Simulation summary

With PET-OMat-S+D3(BJ) (machine-learned potential), we obtain for a 2D sheet of 3R-MoSSe (space group R3m) (3L) a cleavage energy Ecl of 0.57 J m⁻².